At the r2SCAN level, hexagonal YAuSb in P6$_{3}$/mmc, hexagonal shows a B$_{0}$ of 79 GPa.
According to r2SCAN, tetragonal ordered BaHf$_{0.5}$Ti$_{0.5}$N$_{2}$ in P4mm, tetragonal has a B$_{0}$ of 111 GPa.
According to r2SCAN, Sr2MgPt3Ga4 in P-4m2 has a B$_{0}$ of 88 GPa.
At the r2SCAN level, La5AgAu4 in P4/mmm shows a B$_{0}$ of 68 GPa.
According to r2SCAN, tetragonal Li$_{2}$Ti$_{2}$CoIrSi$_{2}$ in P$\bar{4}$m2, tetragonal has a B$_{0}$ of 172 GPa.
According to r2SCAN, cubic Sc$_{4}$Rh$_{12}$P in Im$\bar{3}$m, cubic has a B$_{0}$ of 204 GPa.
At the r2SCAN level, orthorhombic Mn$_{3}$B in Cmcm, orthorhombic shows a B$_{0}$ of 112 GPa.
At the r2SCAN level, monoclinic Ca$_{2}$TiSn$_{2}$O$_{8}$ in C2/m, monoclinic shows a B$_{0}$ of 125 GPa.
At the r2SCAN level, orthorhombic Ti$_{3}$NbSn$_{2}$ in Cmmm, orthorhombic shows a B$_{0}$ of 124 GPa.
At the r2SCAN level, hexagonal K$_{3}$Ir$_{2}$H$_{9}$ in P6$_{3}$/mmc, hexagonal shows a B$_{0}$ of 21 GPa.
According to r2SCAN, tetragonal Zr$_{2}$AuZn in P4/mmm, tetragonal has a B$_{0}$ of 121 GPa.
According to r2SCAN, Chevrel phase InMo$_{6}$S$_{8}$ has a B$_{0}$ of 71 GPa.
At the r2SCAN level, Rb2C2 in Pnma shows a B$_{0}$ of 20 GPa.
According to r²SCAN+rVV10, monoclinic C$_{5}$H$_{9}$LiO$_{2}$ in P2$_{1}$/c, monoclinic has a B$_{0}$ of 13 GPa.
At the r2SCAN level, Hf4NbRu5 in P4/mmm shows a B$_{0}$ of 216 GPa.
According to r2SCAN, orthorhombic TaMnSi in Pnma, orthorhombic has a B$_{0}$ of 210 GPa.